First-principles data

r²SCAN+rVV10 run on F- and NH-terminated amorphous Si3N4 (4.3 and 4.3 per nm², respectively), surface Si atom (bonded to 3 N, and to O of the adsorbate; 3.8 Å below the adsorbate-free surface's top heavy atom; one of 2 alike) beside adsorbed atomic O, coverage 0.86 × 10¹⁴ cm⁻² (remark: one small patch, and a learned potential made the glass; the surface is metastable, as it has a lower form; a bond of the surface opens) finished: smallest bonded Si–N distance = 1.66 angstrom, largest bonded Si–N distance = 1.72 angstrom, Si(surface)-O(adsorbate) bond distance = 1.61 angstrom